ZrPt₂NiSi₄ (Pm), uniaxial [001] strain of +2.4% / DFT (PBEsol) / unit cell dimension a: 5.599 Å / lattice parameter b: 3.529 Å / c-axis lattice parameter: 6.186 Å / ρ_calc: 8.864 g/cm3 / average nearest-neighbor distance: 2.429 Å / shortest Zr–neighbor distance in the first coordination shell: 2.575 Å
ordered KCl₀.₅Br₀.₅ (R-3m), uniaxial [11-20] strain of +1.5% / GLLB-SC / calculated bandgap: 8.75 eV
TiCo2Al2 (I4mm), +1% uniaxial strain along [100] / DFT (PBEsol) / atomic volume: 12.5 Å^3/atom
magnetite (Fe₃O₄) / DFT (PBEsol) / net spin moment: 0.57 Bohr magnetons per atom; vs expt.: saturation moment per atom = 0.586 μB (approximate)
Sb₂Se₂Te (R3m) / HSE06@PBE (remark: doubtful: the step to a band edge, which was taken from another method's bands, may not hold here) / calculated bandgap: 0.21 eV
InGa3SeS3 (P3m1), -1% uniaxial strain along [0001] / PET-OMAD-S+D3(BJ) (machine-learned potential) / atomic volume: 21.8 Å^3/atom
ordered Ga₀.₅Al₀.₅N (Cm), ε_biax = +1.2% in the (001) plane / DFT (PBE) / atomic volume: 11.4 Å^3/atom
Pb₂ScTaS₆ (Pmna) / DFT (PBE) / ρ_calc: 5.963 g/cm3 / average nearest-neighbor distance: 2.543 Å / unit cell dimension a: 6.930 Å / lattice parameter b: 9.660 Å / c-axis lattice parameter: 6.927 Å
CsRbMg2Cl6 (P-6m2) / DFT (PBE) / formation energy from the elements: -1.98 eV/atom
Hf3Pt (P63/mmc), at 10 GPa / SevenNet-0 (machine-learned potential) / atomic volume: 18.7 Å^3/atom
MgSiN2 (R3m), -3% biaxial strain in the (0001) plane / AM05 (remark: doubtful) / hole conductivity effective mass (directional harmonic mean): 0.841 mₑ
ordered Mg₀.₇₅Zn₀.₂₅O (P4/mmm) / DFT (LDA) / calculated bandgap: 2.82 eV
ordered GeS₀.₅Se₀.₅ (R-3m) / rev-vdW-DF2 / formation energy from the elements: -0.35 eV/atom
β-In2Se3 (R-3m) / PBE+D3(BJ) / ρ_calc: 6.211 g/cm3 / average nearest-neighbor distance: 2.721 Å / unit cell dimension a: 3.979 Å / c-axis lattice parameter: 27.29 Å / average In-site bond length (6 nearest neighbors): 2.807 Å; vs expt.: a = 4.025, c = 28.762 Å (α (rhombohedral, R)); In2Se3 (phase not stated): density = 5.67 g/cm³ (300 K)
Cs₆OCl₄ (R-3c), uniaxial [0001] strain of +2% / DFT (r2SCAN) / calculated bandgap: 2.53 eV
LuIn₃ (Pm-3m), lattice fixed to that of LaIn₃ / PET-OMAD-S (machine-learned potential) (remark: without LO-TO splitting) / highest optical phonon frequency at Γ: 104 cm⁻¹
BaPb₃ (R-3m), ε_biax = -2.25% in the (0001) plane / DFT (r2SCAN) (remark: doubtful) / strain energy: 7.762 meV per atom
Ni₃SO₆ (R3), collinear AFM, moments changing sign from one (10-10) plane to the next / optB88-vdW (remark: doubtful: it includes the strain energy of another functional's geometry) / total energy minus that of the run with ferromagnetic starting moments: -33.19 meV per Ni atom
Fe₂PtNi₉ (P4/mmm) / DFT (PBE) / electronic density of states near the Fermi level (within about 0.4 eV): 1.073 states/eV per atom / electron spin polarization in an energy window around E_F: -54.20 % / largest on-site spin moment: 2.874 μB
ordered Cd₀.₂₅Zn₀.₇₅Se₀.₅Te₀.₅ (Pm) / Stillinger-Weber (force field) / frequency of the lowest Γ-point optical mode (negative values denote imaginary frequencies): 67.50 cm⁻¹
antifluorite Na₂Se, ε_biax = +1% in the (110) plane / PBEsol+SOC / calculated minimum direct band gap: 1.849 eV
Ru2Cl3Br3 (Amm2) / vdW-DF-C09 / frequency of the lowest Γ-point optical mode (negative values denote imaginary frequencies): 82.36 cm⁻¹
PbRuSe₄ (Cmmm) / vdW-DF-cx / formation energy from the elements: 0.10 eV/atom
ordered Mg₀.₅Hg₀.₅S (R3m), ε_biax = -3.6% in the (0001) plane / DFT (PBEsol) / atomic volume: 23.0 Å^3/atom